Relaxed structures from a DFT study of Ga on Mo's site at the ⟨100⟩ edge dislocation in Mo (Im-3m)

They can include metastable forms and reference structures, such as a clean host or a free molecule. Learned potentials proposed many of the starting structures, and made any amorphous part.

The defect in the dipole's cell (GaMo587), relaxed in PBEsol with the first 380 atoms held:
588
Lattice="33.1361 0 0 0.0801 30.9729 2.2131 0 0 8.8525" pbc="T T T"
Mo 2.434 0.115 2.214
Mo 15.677 0.063 2.215
Mo 5.752 0.269 2.214
Mo 12.323 0.321 2.215
Mo 9.05 0.395 2.215
Mo 17.471 2.063 2.214
Mo 3.99 2.324 2.214
Mo 14.122 2.3 2.215
Mo 7.349 2.524 2.214
Mo 10.694 2.629 2.215
Mo 15.973 4.303 2.215
Mo 5.458 4.538 2.214
Mo 12.685 4.525 2.216
Mo 8.857 4.796 2.215
Mo 11.289 6.626 2.218
Mo 14.548 6.554 2.215
Mo 6.757 6.777 2.215
Mo 13.34 8.846 2.216
Mo 7.712 9.121 2.216
Mo 10.466 9.086 2.216
Mo 14.979 11.032 2.215
Mo 12.019 11.245 2.215
Mo 6.087 11.284 2.215
Mo 9.059 11.44 2.216
Mo 16.539 13.212 2.215
Mo 13.554 13.409 2.215
Mo 4.524 13.46 2.214
Mo 7.526 13.598 2.215
Mo 10.556 13.59 2.215
Mo 18.055 15.391 2.215
Mo 2.993 15.645 2.214
Mo 15.066 15.583 2.214
Mo 6.005 15.781 2.215
Mo 9.036 15.83 2.215
Mo 12.066 15.757 2.214
Mo 19.566 17.566 2.213
Mo 1.456 17.835 2.215
Mo 16.581 17.763 2.214
Mo 13.58 17.935 2.214
Mo 4.477 17.969 2.215
Mo 10.555 18.044 2.214
Mo 7.514 18.054 2.215
Mo 24.062 19.534 2.213
Mo 21.101 19.73 2.213
Mo 27.034 19.691 2.214
Mo 18.141 19.942 2.214
Mo 30.007 19.87 2.215
Mo 33.016 20.023 2.215
Mo 15.141 20.119 2.214
Mo 2.918 20.157 2.215
Mo 12.102 20.246 2.214
Mo 5.977 20.26 2.215
Mo 9.043 20.297 2.214
Mo 22.655 21.888 2.212
Mo 25.409 21.853 2.213
Mo 28.334 22.049 2.214
Mo 19.781 22.128 2.212
Mo 31.36 22.201 2.214
Mo 1.3 22.333 2.214
Mo 16.776 22.287 2.213
Mo 4.4 22.446 2.214
Mo 13.705 22.431 2.213
Mo 7.506 22.517 2.214
Mo 10.61 22.515 2.213
Mo 26.363 24.197 2.214
Mo 21.832 24.349 2.211
Mo 18.573 24.421 2.213
Mo 29.548 24.352 2.214
Mo 32.73 24.48 2.214
Mo 2.761 24.602 2.214
Mo 15.397 24.58 2.213
Mo 5.925 24.702 2.214
Mo 9.081 24.747 2.214
Mo 12.236 24.702 2.214
Mo 24.264 26.178 2.214
Mo 20.435 26.449 2.213
Mo 27.663 26.436 2.214
Mo 30.955 26.588 2.214
Mo 1.064 26.721 2.214
Mo 17.148 26.671 2.214
Mo 4.29 26.847 2.214
Mo 13.915 26.841 2.214
Mo 7.504 26.938 2.214
Mo 10.705 26.945 2.214
Mo 22.427 28.345 2.214
Mo 25.771 28.451 2.214
Mo 29.13 28.65 2.214
Mo 18.998 28.674 2.214
Mo 32.45 28.802 2.214
Mo 2.599 28.945 2.214
Mo 15.65 28.911 2.214
Mo 5.874 29.08 2.214
Mo 12.366 29.101 2.214
Mo 9.124 29.161 2.214
Mo 20.797 30.653 2.214
Mo 17.444 30.911 2.214
Mo 4.091 0.192 4.427
Mo 13.983 0.196 4.428
Mo 7.407 0.346 4.428
Mo 10.68 0.395 4.428
Mo 15.801 2.174 4.428
Mo 5.661 2.414 4.427
Mo 12.339 2.514 4.428
Mo 9 2.595 4.428
Mo 14.342 4.405 4.428
Mo 7.144 4.661 4.428
Mo 10.455 4.899 4.429
Mo 16.128 6.475 4.428
Mo 12.932 6.615 4.43
Mo 5.148 6.69 4.428
Mo 8.415 6.878 4.427
Mo 14.824 8.769 4.429
Mo 11.86 8.926 4.429
Mo 6.259 9.002 4.428
Mo 9.098 9.301 4.43
Mo 16.474 10.94 4.428
Mo 13.495 11.123 4.428
Mo 4.602 11.191 4.428
Mo 7.555 11.398 4.428
Mo 10.557 11.389 4.429
Mo 15.046 13.31 4.428
Mo 6.022 13.54 4.428
Mo 12.062 13.508 4.428
Mo 9.043 13.622 4.428
Mo 16.56 15.487 4.427
Mo 4.498 15.715 4.428
Mo 13.567 15.676 4.427
Mo 7.518 15.821 4.428
Mo 10.553 15.811 4.428
Mo 21.059 17.467 4.427
Mo 18.075 17.664 4.427
Mo 33.089 17.759 4.428
Mo 2.965 17.906 4.428
Mo 15.084 17.856 4.427
Mo 5.994 18.022 4.428
Mo 12.071 18.002 4.427
Mo 9.035 18.062 4.428
Mo 22.563 19.585 4.426
Mo 25.565 19.577 4.427
Mo 28.519 19.783 4.427
Mo 19.626 19.851 4.427
Mo 31.508 19.949 4.428
Mo 16.647 20.034 4.427
Mo 1.396 20.094 4.428
Mo 4.446 20.214 4.428
Mo 13.624 20.189 4.427
Mo 7.51 20.289 4.427
Mo 10.575 20.283 4.427
Mo 24.022 21.673 4.425
Mo 21.261 22.048 4.425
Mo 26.861 21.973 4.427
Mo 29.839 22.131 4.427
Mo 18.297 22.206 4.426
Mo 32.895 22.269 4.428
Mo 2.85 22.392 4.428
Mo 15.249 22.365 4.427
Mo 5.954 22.488 4.427
Mo 9.06 22.527 4.427
Mo 12.161 22.481 4.427
Mo 24.705 24.096 4.428
Mo 27.972 24.284 4.427
Mo 20.189 24.36 4.425
Mo 31.15 24.417 4.427
Mo 1.182 24.542 4.427
Mo 16.993 24.499 4.427
Mo 13.82 24.648 4.426
Mo 4.346 24.657 4.427
Mo 7.506 24.734 4.427
Mo 10.661 24.736 4.427
Mo 22.665 26.076 4.426
Mo 25.977 26.314 4.427
Mo 29.329 26.518 4.427
Mo 18.779 26.569 4.427
Mo 32.583 26.655 4.427
Mo 2.68 26.786 4.427
Mo 15.537 26.76 4.427
Mo 5.898 26.898 4.427
Mo 12.31 26.905 4.427
Mo 9.107 26.956 4.427
Mo 24.12 28.38 4.427
Mo 20.781 28.46 4.426
Mo 27.459 28.56 4.428
Mo 30.798 28.727 4.428
Mo 17.319 28.801 4.427
Mo 0.96 28.874 4.427
Mo 4.24 29.016 4.427
Mo 14.005 29.014 4.428
Mo 7.503 29.132 4.427
Mo 10.745 29.151 4.428
Mo 19.138 30.778 4.427
Mo 2.434 0.115 6.641
Mo 15.677 0.063 6.641
Mo 5.753 0.269 6.64
Mo 12.323 0.321 6.641
Mo 9.05 0.395 6.641
Mo 17.471 2.063 6.641
Mo 3.99 2.324 6.64
Mo 14.122 2.3 6.641
Mo 7.349 2.524 6.641
Mo 10.694 2.629 6.641
Mo 15.973 4.303 6.641
Mo 5.458 4.538 6.64
Mo 12.685 4.525 6.642
Mo 8.857 4.797 6.641
Mo 11.289 6.626 6.643
Mo 14.548 6.554 6.642
Mo 6.757 6.777 6.641
Mo 13.34 8.846 6.643
Mo 7.712 9.121 6.642
Mo 10.466 9.086 6.643
Mo 14.979 11.032 6.641
Mo 12.019 11.245 6.641
Mo 6.087 11.284 6.641
Mo 9.059 11.44 6.642
Mo 16.539 13.212 6.641
Mo 13.554 13.409 6.641
Mo 4.524 13.46 6.64
Mo 7.526 13.598 6.641
Mo 10.556 13.59 6.641
Mo 18.055 15.391 6.641
Mo 2.993 15.645 6.641
Mo 15.066 15.583 6.64
Mo 6.005 15.781 6.641
Mo 9.036 15.83 6.641
Mo 12.066 15.757 6.641
Mo 19.566 17.566 6.64
Mo 1.456 17.835 6.641
Mo 16.581 17.763 6.64
Mo 13.58 17.935 6.64
Mo 4.477 17.969 6.641
Mo 10.555 18.044 6.64
Mo 7.514 18.054 6.641
Mo 24.062 19.534 6.639
Mo 21.101 19.73 6.64
Mo 27.034 19.691 6.64
Mo 18.141 19.942 6.64
Mo 30.007 19.87 6.641
Mo 33.016 20.023 6.641
Mo 15.141 20.119 6.64
Mo 2.918 20.157 6.641
Mo 12.102 20.246 6.64
Mo 5.977 20.26 6.641
Mo 9.043 20.297 6.64
Mo 22.655 21.888 6.638
Mo 25.409 21.853 6.639
Mo 28.334 22.049 6.641
Mo 19.781 22.128 6.638
Mo 31.36 22.201 6.641
Mo 1.3 22.333 6.641
Mo 16.776 22.287 6.639
Mo 4.4 22.446 6.641
Mo 13.705 22.431 6.64
Mo 7.506 22.517 6.64
Mo 10.61 22.515 6.64
Mo 26.363 24.197 6.64
Mo 21.832 24.348 6.638
Mo 18.573 24.421 6.639
Mo 29.548 24.352 6.64
Mo 32.73 24.48 6.64
Mo 2.761 24.602 6.641
Mo 15.397 24.58 6.64
Mo 5.925 24.702 6.64
Mo 9.081 24.747 6.64
Mo 12.236 24.702 6.64
Mo 24.264 26.178 6.64
Mo 20.435 26.449 6.639
Mo 27.662 26.436 6.641
Mo 30.955 26.588 6.64
Mo 1.064 26.721 6.64
Mo 17.148 26.671 6.64
Mo 4.29 26.847 6.64
Mo 13.915 26.841 6.64
Mo 7.504 26.938 6.64
Mo 10.705 26.945 6.64
Mo 22.427 28.345 6.64
Mo 25.771 28.451 6.64
Mo 29.13 28.65 6.641
Mo 18.998 28.674 6.64
Mo 32.45 28.802 6.641
Mo 2.599 28.945 6.64
Mo 15.65 28.911 6.64
Mo 5.874 29.08 6.64
Mo 12.366 29.101 6.641
Mo 9.124 29.161 6.64
Mo 20.797 30.653 6.64
Mo 17.444 30.911 6.64
Mo 4.091 0.192 8.854
Mo 13.983 0.196 8.854
Mo 7.407 0.346 8.854
Mo 10.68 0.395 8.855
Mo 15.801 2.174 8.855
Mo 5.661 2.414 8.854
Mo 12.339 2.514 8.855
Mo 9 2.595 8.855
Mo 14.341 4.405 8.855
Mo 7.144 4.661 8.855
Mo 10.456 4.897 8.856
Mo 16.128 6.475 8.855
Mo 12.932 6.615 8.857
Mo 5.148 6.69 8.855
Mo 8.415 6.878 8.854
Mo 14.824 8.769 8.856
Mo 11.86 8.926 8.856
Mo 6.259 9.002 8.855
Mo 9.098 9.301 8.856
Mo 16.474 10.94 8.855
Mo 13.495 11.123 8.855
Mo 4.602 11.192 8.854
Mo 7.555 11.398 8.854
Mo 10.557 11.389 8.855
Mo 15.046 13.31 8.855
Mo 6.022 13.54 8.855
Mo 12.062 13.508 8.855
Mo 9.043 13.622 8.855
Mo 16.56 15.487 8.854
Mo 4.498 15.715 8.855
Mo 13.567 15.676 8.854
Mo 7.518 15.821 8.855
Mo 10.553 15.811 8.854
Mo 21.059 17.467 8.853
Mo 18.075 17.664 8.854
Mo 33.089 17.759 8.855
Mo 2.965 17.906 8.854
Mo 15.084 17.856 8.854
Mo 5.994 18.022 8.855
Mo 12.071 18.002 8.854
Mo 9.035 18.062 8.854
Mo 22.563 19.585 8.853
Mo 25.565 19.577 8.854
Mo 28.519 19.783 8.854
Mo 19.626 19.851 8.853
Mo 31.508 19.949 8.854
Mo 16.647 20.034 8.854
Mo 1.396 20.094 8.855
Mo 4.446 20.214 8.854
Mo 13.624 20.189 8.854
Mo 7.51 20.289 8.854
Mo 10.575 20.283 8.854
Mo 24.022 21.673 8.852
Mo 21.261 22.048 8.852
Mo 26.862 21.973 8.853
Mo 29.839 22.131 8.854
Mo 18.297 22.206 8.853
Mo 32.895 22.269 8.854
Mo 2.85 22.392 8.854
Mo 15.249 22.365 8.853
Mo 5.954 22.488 8.854
Mo 9.06 22.527 8.854
Mo 12.161 22.481 8.854
Mo 24.705 24.096 8.854
Mo 27.972 24.284 8.854
Mo 20.189 24.36 8.852
Mo 31.15 24.417 8.854
Mo 1.182 24.542 8.854
Mo 16.992 24.499 8.854
Mo 13.82 24.648 8.853
Mo 4.346 24.657 8.854
Mo 7.506 24.734 8.854
Mo 10.661 24.736 8.853
Mo 22.666 26.076 8.853
Mo 25.977 26.314 8.854
Mo 29.329 26.518 8.854
Mo 18.779 26.569 8.853
Mo 32.583 26.655 8.854
Mo 2.68 26.786 8.854
Mo 15.537 26.76 8.854
Mo 5.898 26.898 8.854
Mo 12.31 26.905 8.854
Mo 9.107 26.956 8.854
Mo 24.121 28.38 8.854
Mo 20.781 28.46 8.853
Mo 27.459 28.56 8.855
Mo 30.798 28.727 8.854
Mo 17.319 28.801 8.854
Mo 0.96 28.874 8.854
Mo 4.24 29.016 8.854
Mo 14.005 29.014 8.854
Mo 7.503 29.132 8.854
Mo 10.745 29.151 8.854
Mo 19.138 30.778 8.854
Mo 23.998 1.818 2.217
Mo 20.755 1.873 2.214
Mo 27.246 1.897 2.212
Mo 30.52 2.032 2.217
Mo 0.67 2.172 2.214
Mo 22.418 4.03 2.216
Mo 25.618 4.034 2.212
Mo 19.207 4.134 2.216
Mo 28.829 4.126 2.213
Mo 32.054 4.254 2.216
Mo 2.165 4.387 2.215
Mo 24.038 6.228 2.21
Mo 20.887 6.274 2.217
Mo 27.196 6.298 2.24
Mo 17.725 6.394 2.215
Mo 30.361 6.373 2.21
Mo 0.388 6.495 2.217
Mo 3.571 6.623 2.214
Mo 19.415 8.543 2.217
Mo 22.508 8.46 2.221
Mo 25.6 8.459 2.187
Mo 28.735 8.53 2.189
Mo 31.822 8.643 2.221
Mo 16.343 8.687 2.216
Mo 1.761 8.773 2.216
Mo 4.788 8.926 2.214
Mo 21.02 10.727 2.217
Mo 24.077 10.678 2.209
Mo 27.144 10.695 2.236
Mo 30.203 10.818 2.21
Mo 0.103 10.95 2.217
Mo 17.981 10.855 2.215
Mo 3.113 11.104 2.214
Mo 22.568 12.929 2.215
Mo 25.608 12.922 2.211
Mo 19.541 13.039 2.215
Mo 28.643 13.008 2.212
Mo 31.662 13.138 2.215
Mo 1.531 13.295 2.215
Mo 24.084 15.141 2.216
Mo 21.055 15.218 2.214
Mo 27.115 15.192 2.212
Mo 30.127 15.326 2.217
Mo 33.128 15.487 2.215
Mo 22.564 17.386 2.212
Mo 25.594 17.375 2.214
Mo 28.596 17.514 2.215
Mo 31.589 17.681 2.214
Mo 24.072 30.582 2.214
Mo 27.368 30.706 2.215
Mo 30.685 30.861 2.215
Mo 0.776 0.039 4.427
Mo 22.372 1.82 4.427
Mo 25.618 1.845 4.428
Mo 19.112 1.96 4.427
Mo 28.881 1.961 4.428
Mo 32.165 2.096 4.428
Mo 2.325 2.246 4.427
Mo 24.016 4.021 4.428
Mo 20.816 4.069 4.428
Mo 27.222 4.071 4.428
Mo 17.585 4.215 4.428
Mo 30.438 4.19 4.428
Mo 0.532 4.319 4.428
Mo 3.789 4.457 4.427
Mo 22.458 6.238 4.428
Mo 25.598 6.215 4.428
Mo 19.302 6.327 4.428
Mo 28.795 6.292 4.428
Mo 31.94 6.432 4.428
Mo 1.969 6.557 4.428
Mo 20.979 8.493 4.428
Mo 24.104 8.45 4.428
Ga 27.168 8.476 4.428
Mo 17.878 8.609 4.429
Mo 30.227 8.583 4.428
Mo 0.206 8.706 4.428
Mo 3.275 8.844 4.428
Mo 22.545 10.694 4.428
Mo 25.599 10.711 4.428
Mo 19.497 10.785 4.428
Mo 28.685 10.787 4.428
Mo 31.725 10.883 4.428
Mo 1.612 11.024 4.428
Mo 24.087 12.911 4.427
Mo 21.053 12.971 4.428
Mo 27.127 12.959 4.428
Mo 18.038 13.117 4.428
Mo 30.154 13.066 4.428
Mo 33.164 13.214 4.428
Mo 3.026 13.377 4.427
Mo 22.565 15.168 4.427
Mo 25.602 15.151 4.427
Mo 19.551 15.3 4.428
Mo 28.622 15.257 4.428
Mo 31.63 15.411 4.428
Mo 1.494 15.568 4.428
Mo 24.077 17.353 4.427
Mo 27.098 17.433 4.427
Mo 30.093 17.596 4.429
Mo 22.44 30.577 4.426
Mo 25.714 30.628 4.428
Mo 29.03 30.782 4.428
Mo 32.344 30.934 4.426
Mo 23.998 1.818 6.639
Mo 20.755 1.873 6.641
Mo 27.247 1.898 6.644
Mo 30.52 2.032 6.639
Mo 0.67 2.172 6.641
Mo 22.418 4.031 6.64
Mo 25.618 4.034 6.644
Mo 19.207 4.133 6.64
Mo 28.829 4.127 6.644
Mo 32.053 4.254 6.641
Mo 2.165 4.387 6.64
Mo 24.038 6.228 6.646
Mo 20.886 6.274 6.639
Mo 27.196 6.298 6.616
Mo 17.725 6.395 6.642
Mo 30.361 6.373 6.646
Mo 0.388 6.495 6.639
Mo 3.571 6.623 6.641
Mo 19.415 8.543 6.64
Mo 22.508 8.46 6.636
Mo 31.822 8.642 6.635
Mo 16.343 8.687 6.642
Mo 1.761 8.773 6.639
Mo 4.788 8.926 6.641
Mo 21.019 10.727 6.639
Mo 24.077 10.678 6.646
Mo 27.144 10.695 6.62
Mo 30.203 10.818 6.647
Mo 17.981 10.855 6.642
Mo 0.103 10.95 6.638
Mo 3.112 11.104 6.641
Mo 22.568 12.929 6.64
Mo 25.608 12.922 6.643
Mo 19.541 13.039 6.641
Mo 28.642 13.008 6.644
Mo 31.662 13.138 6.64
Mo 1.531 13.295 6.64
Mo 24.084 15.141 6.638
Mo 21.055 15.217 6.641
Mo 27.115 15.192 6.642
Mo 30.127 15.326 6.638
Mo 33.128 15.487 6.641
Mo 22.564 17.386 6.641
Mo 25.594 17.376 6.64
Mo 28.596 17.514 6.641
Mo 31.589 17.681 6.642
Mo 24.07 30.58 6.641
Mo 27.368 30.707 6.641
Mo 30.687 30.858 6.641
Mo 25.6 8.459 6.668
Mo 28.735 8.53 6.67
Mo 0.778 0.038 8.854
Mo 22.375 1.823 8.853
Mo 25.618 1.843 8.854
Mo 19.116 1.961 8.854
Mo 28.88 1.96 8.854
Mo 32.16 2.1 8.854
Mo 2.322 2.247 8.854
Mo 24.016 4.019 8.855
Mo 20.813 4.07 8.854
Mo 27.222 4.097 8.854
Mo 17.584 4.215 8.854
Mo 30.437 4.189 8.854
Mo 0.536 4.321 8.854
Mo 3.791 4.457 8.854
Mo 22.464 6.242 8.855
Mo 25.618 6.237 8.854
Mo 19.302 6.326 8.855
Mo 28.772 6.313 8.855
Mo 31.933 6.436 8.855
Mo 1.97 6.558 8.854
Mo 24.062 8.447 8.855
Mo 20.968 8.493 8.854
Mo 27.167 8.488 8.855
Mo 17.875 8.609 8.855
Mo 30.269 8.582 8.855
Mo 0.218 8.705 8.855
Mo 3.279 8.844 8.854
Mo 22.55 10.687 8.854
Mo 25.613 10.691 8.854
Mo 19.497 10.785 8.854
Mo 28.673 10.766 8.854
Mo 31.721 10.876 8.855
Mo 1.612 11.025 8.854
Mo 24.087 12.911 8.854
Mo 27.127 12.935 8.854
Mo 21.051 12.971 8.854
Mo 18.036 13.118 8.854
Mo 30.155 13.067 8.854
Mo 33.166 13.214 8.854
Mo 3.027 13.378 8.853
Mo 22.568 15.164 8.854
Mo 25.604 15.152 8.853
Mo 19.554 15.299 8.854
Mo 28.622 15.259 8.854
Mo 31.627 15.408 8.854
Mo 1.492 15.567 8.854
Mo 24.078 17.35 8.853
Mo 27.099 17.434 8.853
Mo 30.093 17.594 8.855
Mo 22.44 30.577 8.854
Mo 25.714 30.628 8.853
Mo 29.029 30.783 8.854
Mo 32.344 30.934 8.856

The defect in the perfect supercell (GaMo251), relaxed in PBEsol with the first 46 atoms held:
252
Lattice="21.9088 0 0 10.9544 19.9182 0 0 0 8.8525" pbc="T T T"
Mo 10.954 2.213 0
Mo 10.954 6.639 0
Mo 9.39 8.853 0
Mo 12.519 8.853 0
Mo 17.214 11.066 0
Mo 20.344 11.066 0
Mo 23.474 11.066 0
Mo 26.604 11.066 0
Mo 21.909 13.279 0
Mo 21.909 17.705 0
Mo 10.954 0 2.213
Mo 10.954 4.426 2.213
Mo 9.39 6.639 2.213
Mo 12.519 6.639 2.213
Mo 7.825 8.853 2.213
Mo 10.954 8.853 2.213
Mo 14.084 8.853 2.213
Mo 18.779 11.066 2.213
Mo 21.909 11.066 2.213
Mo 25.039 11.066 2.213
Mo 20.344 13.279 2.213
Mo 23.474 13.279 2.213
Mo 21.909 15.492 2.213
Mo 10.954 2.213 4.426
Mo 10.954 6.639 4.426
Mo 9.39 8.853 4.426
Mo 12.519 8.853 4.426
Mo 17.214 11.066 4.426
Mo 20.344 11.066 4.426
Mo 23.474 11.066 4.426
Mo 26.604 11.066 4.426
Mo 21.909 13.279 4.426
Mo 21.909 17.705 4.426
Mo 10.954 0 6.639
Mo 10.954 4.426 6.639
Mo 9.39 6.639 6.639
Mo 12.519 6.639 6.639
Mo 7.825 8.853 6.639
Mo 10.954 8.853 6.639
Mo 14.084 8.853 6.639
Mo 18.779 11.066 6.639
Mo 21.909 11.066 6.639
Mo 25.039 11.066 6.639
Mo 20.344 13.279 6.639
Mo 23.474 13.279 6.639
Mo 21.909 15.492 6.639
Ga -0.001 0 -0.001
Mo 6.245 0 -0.001
Mo 9.386 0 0
Mo 12.522 0 -0.001
Mo 15.664 0 0
Mo 18.812 0 0.001
Mo 1.58 2.237 -0.001
Mo 14.084 2.212 0
Mo 17.21 2.214 0
Mo 20.324 2.24 0
Mo 3.129 4.422 0
Mo 6.255 4.426 -0.001
Mo 9.389 4.425 -0.001
Mo 12.519 4.426 0
Mo 15.652 4.426 0
Mo 18.78 4.423 -0.001
Mo 4.697 6.643 -0.001
Mo 7.828 6.641 -0.001
Mo 14.082 6.641 0
Mo 17.211 6.644 0
Mo 23.473 6.636 0
Mo 6.259 8.849 0
Mo 21.909 8.85 -0.001
Mo 15.65 8.85 0
Mo 18.779 8.852 -0.001
Mo 25.039 8.852 -0.001
Mo 7.824 11.066 0
Mo 10.954 11.069 0
Mo 14.085 11.066 0
Mo 9.39 13.282 0
Mo 12.52 13.282 0.001
Mo 15.652 13.274 0
Mo 18.781 13.277 0
Mo 25.036 13.277 0
Mo 28.166 13.274 0
Mo 10.954 15.487 0
Mo 14.083 15.495 0
Mo 17.211 15.492 0
Mo 20.344 15.492 -0.001
Mo 23.475 15.493 0
Mo 26.608 15.492 0
Mo 29.734 15.496 -0.001
Mo 12.54 17.677 0
Mo 15.653 17.704 -0.001
Mo 18.779 17.706 -0.001
Mo 25.039 17.705 0.001
Mo 28.166 17.704 0
Mo 31.283 17.681 0
Mo 1.579 0 2.237
Mo 4.699 0 2.206
Mo 7.826 0 2.209
Mo 14.083 0 2.213
Mo 17.209 0 2.208
Mo 20.325 0 2.237
Mo 3.131 2.213 2.218
Mo 6.258 2.213 2.21
Mo 9.389 2.213 2.213
Mo 12.519 2.213 2.213
Mo 15.649 2.212 2.211
Mo 18.776 2.213 2.219
Mo 21.909 2.188 2.186
Mo 4.694 4.425 2.213
Mo 7.824 4.426 2.212
Mo 14.084 4.426 2.212
Mo 17.216 4.425 2.212
Mo 20.346 4.428 2.216
Mo 23.473 4.428 2.216
Mo 6.26 6.639 2.213
Mo 15.649 6.639 2.214
Mo 18.78 6.635 2.21
Mo 21.908 6.636 2.214
Mo 25.038 6.634 2.21
Mo 17.214 8.855 2.214
Mo 20.344 8.852 2.212
Mo 23.474 8.852 2.213
Mo 26.604 8.855 2.214
Mo 6.259 11.061 2.214
Mo 9.389 11.066 2.213
Mo 12.519 11.067 2.214
Mo 15.65 11.062 2.215
Mo 7.825 13.283 2.21
Mo 10.955 13.283 2.215
Mo 14.085 13.283 2.21
Mo 17.214 13.279 2.213
Mo 26.604 13.279 2.213
Mo 9.389 15.49 2.216
Mo 12.517 15.49 2.218
Mo 15.647 15.493 2.212
Mo 18.779 15.493 2.212
Mo 25.039 15.492 2.212
Mo 28.169 15.493 2.212
Mo 10.955 17.728 2.189
Mo 14.086 17.706 2.218
Mo 17.213 17.706 2.211
Mo 20.343 17.705 2.213
Mo 23.474 17.705 2.214
Mo 26.604 17.706 2.211
Mo 29.732 17.704 2.219
Mo 0 0 4.426
Mo 3.129 0.001 4.425
Mo 6.253 0 4.425
Mo 9.389 0 4.424
Mo 12.519 0 4.428
Mo 15.655 0 4.427
Mo 18.78 -0.001 4.427
Mo 1.563 2.218 4.427
Mo 4.691 2.21 4.426
Mo 7.824 2.213 4.426
Mo 14.084 2.212 4.426
Mo 17.218 2.209 4.426
Mo 20.347 2.217 4.424
Mo 3.127 4.425 4.426
Mo 6.258 4.425 4.426
Mo 9.389 4.426 4.426
Mo 12.518 4.426 4.426
Mo 15.649 4.425 4.426
Mo 18.781 4.424 4.426
Mo 21.909 4.407 4.425
Mo 4.695 6.641 4.426
Mo 7.825 6.639 4.426
Mo 14.084 6.639 4.426
Mo 17.215 6.639 4.426
Mo 20.346 6.638 4.425
Mo 23.474 6.639 4.426
Mo 15.649 8.849 4.426
Mo 25.038 8.85 4.426
Mo 6.26 8.85 4.426
Mo 18.779 8.851 4.426
Mo 21.908 8.853 4.426
Mo 7.825 11.068 4.426
Mo 10.955 11.066 4.426
Mo 14.084 11.067 4.426
Mo 9.39 13.279 4.426
Mo 12.518 13.28 4.427
Mo 15.648 13.278 4.426
Mo 18.779 13.279 4.426
Mo 25.039 13.279 4.426
Mo 28.168 13.277 4.426
Mo 10.955 15.511 4.427
Mo 14.082 15.493 4.426
Mo 17.213 15.493 4.426
Mo 20.345 15.492 4.426
Mo 23.474 15.492 4.426
Mo 26.606 15.493 4.426
Mo 29.736 15.493 4.426
Mo 12.516 17.701 4.427
Mo 15.645 17.708 4.426
Mo 18.779 17.706 4.426
Mo 25.039 17.705 4.426
Mo 28.172 17.708 4.426
Mo 31.3 17.7 4.425
Mo 1.584 0 6.614
Mo 4.7 0 6.643
Mo 7.826 0 6.639
Mo 14.082 -0.001 6.643
Mo 17.21 -0.001 6.646
Mo 20.33 0 6.614
Mo 3.132 2.213 6.633
Mo 6.259 2.212 6.641
Mo 9.389 2.213 6.638
Mo 12.52 2.213 6.639
Mo 15.65 2.212 6.641
Mo 18.777 2.212 6.634
Mo 4.694 4.425 6.64
Mo 7.825 4.426 6.64
Mo 14.084 4.425 6.64
Mo 17.216 4.425 6.64
Mo 20.347 4.428 6.634
Mo 23.474 4.428 6.636
Mo 6.26 6.639 6.639
Mo 15.649 6.639 6.639
Mo 18.779 6.635 6.642
Mo 21.908 6.636 6.636
Mo 25.038 6.634 6.642
Mo 17.214 8.855 6.638
Mo 20.344 8.852 6.638
Mo 23.474 8.852 6.639
Mo 26.605 8.856 6.638
Mo 6.259 11.062 6.639
Mo 9.389 11.066 6.64
Mo 12.519 11.067 6.64
Mo 15.649 11.062 6.639
Mo 7.826 13.284 6.642
Mo 10.955 13.282 6.638
Mo 14.084 13.283 6.642
Mo 17.214 13.278 6.638
Mo 26.604 13.279 6.639
Mo 9.39 15.49 6.636
Mo 12.518 15.49 6.636
Mo 15.647 15.492 6.64
Mo 18.779 15.492 6.64
Mo 25.039 15.492 6.64
Mo 28.17 15.492 6.639
Mo 14.088 17.705 6.633
Mo 17.214 17.705 6.641
Mo 20.344 17.705 6.639
Mo 23.474 17.705 6.639
Mo 26.605 17.705 6.642
Mo 29.732 17.705 6.634
Mo 21.908 2.19 6.663
Mo 10.955 17.73 6.665
Mo 3.097 -0.001 8.851
Mo 4.697 2.214 8.851
Mo 7.824 2.213 8.851
Mo 21.909 4.431 8.851
Mo 20.343 6.636 8.851
